the study of doping limits (r²SCAN, against HSE06's band edges) predicts that wurtzite AlN (P63mc) has an EC − EF at the n-type doping limit of -0.21 eV and a Fermi-level limit for hole doping, measured upward from the top of the valence band of 0.23 eV. the study of doping limits (r²SCAN+rVV10, against HSE06's band edges) predicts that Ag2CdGeTeSe3 (Cm, #8) has an EC − EF at the n-type doping limit of 0.13 eV and a Fermi-level limit for hole doping, measured upward from the top of the valence band of 0.05 eV. the study of doping limits (r²SCAN, against HSE06's band edges) gives La2MgO4 (Cmce, #64) an EC − EF at the n-type doping limit of -0.18 eV and a Fermi-level limit for hole doping, measured upward from the top of the valence band of 0.72 eV. the study of doping limits (r²SCAN+rVV10, against HSE06's band edges) predicts that Cu2CdSiTe2S2 (Fmm2, #42) has an EC − EF at the n-type doping limit of 0.66 eV, a Fermi-level limit for hole doping, measured upward from the top of the valence band of -0.22 eV and a lower of the n-type and p-type doping limits of -0.22 eV. the study of doping limits (r²SCAN+rVV10, against HSE06's band edges) gives Zn4TeSe3 (R3m, #160) an EC − EF at the n-type doping limit of -0.089 eV and a Fermi-level limit for hole doping, measured upward from the top of the valence band of -0.85 eV. the study of doping limits (r²SCAN, against HSE06's band edges) predicts that Zn3Te2Se (Cc) has an EC − EF at the n-type doping limit of 0.175 eV and a Fermi-level limit for hole doping, measured upward from the top of the valence band of -0.50 eV. the study of doping limits (r²SCAN, against HSE06's band edges) predicts that ZnSnSbP (Cc) has an EC − EF at the n-type doping limit of 0.149 eV and a Fermi-level limit for hole doping, measured upward from the top of the valence band of -0.29 eV. the study of doping limits (r²SCAN, against HSE06's band edges) gives HgBeTe2 (I-42d, #122) an EC − EF at the n-type doping limit of 0.65 eV, a Fermi-level limit for hole doping, measured upward from the top of the valence band of -0.48 eV and a lower of the n-type and p-type doping limits of -0.48 eV. the study of doping limits (r²SCAN, against HSE06's band edges) predicts that Hg5In2S8 (I-4m2, #119) has an EC − EF at the n-type doping limit of -0.41 eV and a Fermi-level limit for hole doping, measured upward from the top of the valence band of 1.05 eV. the study of doping limits (r²SCAN+rVV10, against HSE06's band edges) predicts that LiAl2Te3I (Cm, #8) has an EC − EF at the n-type doping limit of 1.01 eV and a Fermi-level limit for hole doping, measured upward from the top of the valence band of 0.38 eV. the study of doping limits (r²SCAN, against HSE06's band edges) gives magnesium carbodiimide (R-3m, #166) an EC − EF at the n-type doping limit of 0.84 eV and a Fermi-level limit for hole doping, measured upward from the top of the valence band of 1.18 eV. the study of doping limits (r²SCAN, against HSE06's band edges) gives SrAu2P4 (Fddd) an EC − EF at the n-type doping limit of -0.32 eV. the study of doping limits (r²SCAN, against HSE06's band edges) gives langasite-type Sr3Al3TaSi2O14 an EC − EF at the n-type doping limit of 1.00 eV and a Fermi-level limit for hole doping, measured upward from the top of the valence band of 1.83 eV. the study of doping limits (r²SCAN+rVV10, against HSE06's band edges) predicts that Cu2BeSiTe4 (I-42m) has an EC − EF at the n-type doping limit of 0.71 eV, a Fermi-level limit for hole doping, measured upward from the top of the valence band of -0.24 eV and a lower of the n-type and p-type doping limits of -0.24 eV. the study of doping limits (r²SCAN+rVV10, against HSE06's band edges) gives NaLaMgTeO6 (P21/m, #11) an EC − EF at the n-type doping limit of 1.30 eV and a Fermi-level limit for hole doping, measured upward from the top of the valence band of 2.03 eV. the study of doping limits (r²SCAN+rVV10, against HSE06's band edges) predicts that NaPt2Se3 (P63mc, #186) has an EC − EF at the n-type doping limit of 0.06 eV, a Fermi-level limit for hole doping, measured upward from the top of the valence band of 0.43 eV and a larger of the n-type and p-type doping limits of 0.43 eV. the study of doping limits (r²SCAN, against HSE06's band edges) predicts that corundum-type Mg4Ta2O9 (P-3c1, #165) has an EC − EF at the n-type doping limit of 0.47 eV, a Fermi-level limit for hole doping, measured upward from the top of the valence band of 1.68 eV and a lower of the n-type and p-type doping limits of 0.47 eV. the study of doping limits (r²SCAN+rVV10, against HSE06's band edges) predicts that BaAs2Se4 (P21/c, #14) has an EC − EF at the n-type doping limit of 0.71 eV, a Fermi-level limit for hole doping, measured upward from the top of the valence band of 0.19 eV and a lower of the n-type and p-type doping limits of 0.19 eV. the study of doping limits (r²SCAN, against HSE06's band edges) gives potassium metathioborate (R-3c, #167) an EC − EF at the n-type doping limit of 0.88 eV. the study of doping limits (r²SCAN+rVV10, against HSE06's band edges) predicts that Ga2Se5 (C2/m, #12) has an EC − EF at the n-type doping limit of 0.81 eV and a Fermi-level limit for hole doping, measured upward from the top of the valence band of 0.32 eV. the study of doping limits (r²SCAN+rVV10, against HSE06's band edges) gives KAc5Se8 (I-4, #82) an EC − EF at the n-type doping limit of -0.35 eV and a Fermi-level limit for hole doping, measured upward from the top of the valence band of 0.97 eV. the study of doping limits (r²SCAN, against HSE06's band edges) gives ZrGe2O6 (P-31m, #162) an EC − EF at the n-type doping limit of 0.83 eV, a Fermi-level limit for hole doping, measured upward from the top of the valence band of 1.48 eV and a lower of the n-type and p-type doping limits of 0.83 eV. the study of doping limits (r²SCAN, against HSE06's band edges) predicts that stannite copper cadmium tin selenide has an EC − EF at the n-type doping limit of -0.04 eV, a Fermi-level limit for hole doping, measured upward from the top of the valence band of 0.16 eV and a larger of the n-type and p-type doping limits of 0.16 eV. the study of doping limits (r²SCAN, against HSE06's band edges) predicts that YInS3 (P21/m) has an EC − EF at the n-type doping limit of 0.12 eV and a Fermi-level limit for hole doping, measured upward from the top of the valence band of 1.14 eV. the study of doping limits (r²SCAN, against HSE06's band edges) predicts that PrAgZnAs2 (P3m1, #156) has an EC − EF at the n-type doping limit of 0.606 eV and a Fermi-level limit for hole doping, measured upward from the top of the valence band of 0.25 eV. the study of doping limits (r²SCAN, against HSE06's band edges) gives AgIn3As2Se2 (P-4m2) an EC − EF at the n-type doping limit of -0.65 eV. the study of doping limits (r²SCAN+rVV10, against HSE06's band edges) predicts that KNa3Al4Te6 (C2/m, #12) has an EC − EF at the n-type doping limit of 1.06 eV and a Fermi-level limit for hole doping, measured upward from the top of the valence band of -0.39 eV. the study of doping limits (r²SCAN, against HSE06's band edges) gives CuGa2AsSe2 (I-4m2, #119) an EC − EF at the n-type doping limit of 0.02 eV, a Fermi-level limit for hole doping, measured upward from the top of the valence band of -0.13 eV and a larger of the n-type and p-type doping limits of 0.02 eV. the study of doping limits (r²SCAN, against HSE06's band edges) gives chalcopyrite CuBSe2 (I-42d, #122) an EC − EF at the n-type doping limit of 1.86 eV and a Fermi-level limit for hole doping, measured upward from the top of the valence band of -1.03 eV. the study of doping limits (r²SCAN, against HSE06's band edges) predicts that Be2SeS (P-4m2, #115) has an EC − EF at the n-type doping limit of 0.016 eV and a Fermi-level limit for hole doping, measured upward from the top of the valence band of -0.48 eV. the study of doping limits (r²SCAN, against HSE06's band edges) predicts that Bi2GeO5 (Cmc21, #36) has an EC − EF at the n-type doping limit of 0.66 eV. the study of doping limits (r²SCAN, against HSE06's band edges) predicts that KP3O8 (P-3) has an EC − EF at the n-type doping limit of 2.83 eV and a Fermi-level limit for hole doping, measured upward from the top of the valence band of 0.85 eV.